Simulation summary

## TaFe₃Ni₁₂ (space group P4/mmm)
r2SCAN meta-GGA results
remark: the magnetic order is undecided
site magnetic moment (max.): 3.27 μ_B
saturation magnetic polarisation J_s: 0.00 T
magnitude of the spin polarization at the Fermi level: 0.00 %
energy advantage of parallel spin alignment over the best alternative arrangement: -1 meV per magnetic atom

## Ga₃Ir(NO₂)₄(NO₃)₁₆ (space group P1)
r²SCAN+rVV10 results
remark: the magnetic order is undecided
site magnetic moment (max.): 1.00 μ_B
saturation magnetic polarisation J_s: 0.02 T
energy advantage of parallel spin alignment over the best alternative arrangement: 0.0 meV per magnetic atom

## CuSi23O48 (space group P1)
r²SCAN0 results
remark: the magnetic order is undecided
site magnetic moment (max.): 1.08 μ_B
saturation magnetic polarisation J_s: 0.02 T

## FePt3Sb8 (space group P2/m)
r2SCAN meta-GGA results
site magnetic moment (max.): 1.66 μ_B
saturation magnetic polarisation J_s: 0.00 T
magnitude of the spin polarization at the Fermi level: 0.00 %
energy advantage of parallel spin alignment over the best alternative arrangement: -9 meV per magnetic atom

## ZrNbCo4 (space group F-43m)
r2SCAN meta-GGA results
site magnetic moment (max.): 1.50 μ_B
saturation magnetic polarisation J_s: 0.77 T
magnitude of the spin polarization at the Fermi level: 40 %
energy advantage of parallel spin alignment over the best alternative arrangement: 24 meV per magnetic atom

## Zn4Cr3W(P2O7)4 (space group P1)
r²SCAN+U results
remark: the magnetic order is undecided
site magnetic moment (max.): 3.11 μ_B
saturation magnetic polarisation J_s: 0.19 T
energy advantage of parallel spin alignment over the best alternative arrangement: -3 meV per magnetic atom

## LuMoO4 (space group P2/c)
r²SCAN+rVV10 results
site magnetic moment (max.): 0.45 μ_B
saturation magnetic polarisation J_s: 0.00 T
energy advantage of parallel spin alignment over the best alternative arrangement: -10 meV per magnetic atom

## Na₈Tl₇Ni₈InF₄₈ (space group P312)
HSE06 hybrid DFT results
remark: the magnetic order is undecided
site magnetic moment (max.): 1.76 μ_B
saturation magnetic polarisation J_s: 0.00 T

## Cr₄Sn₃(BP₃O₁₂)(PO₄)₅ (space group Cm)
r²SCAN+U results
remark: the magnetic order is undecided
site magnetic moment (max.): 3.07 μ_B
saturation magnetic polarisation J_s: 0.31 T
energy advantage of parallel spin alignment over the best alternative arrangement: 0.0 meV per magnetic atom

## Sr₃Mg₈Sc(PO₄)₈ (space group P3)
PBE0 results
remark: the magnetic order is undecided
site magnetic moment (max.): 0.56 μ_B
saturation magnetic polarisation J_s: 0.02 T

## PuAg₂ (space group Immm)
r2SCAN meta-GGA results
site magnetic moment (max.): 5.28 μ_B
saturation magnetic polarisation J_s: 0.00 T
magnitude of the spin polarization at the Fermi level: 0.00 %
energy advantage of parallel spin alignment over the best alternative arrangement: -11 meV per magnetic atom

## MgTi₂O₄ (space group R3m)
r2SCAN meta-GGA results
site magnetic moment (max.): 0.63 μ_B
saturation magnetic polarisation J_s: 0.00 T
magnitude of the spin polarization at the Fermi level: 0.00 %
energy advantage of parallel spin alignment over the best alternative arrangement: -11 meV per magnetic atom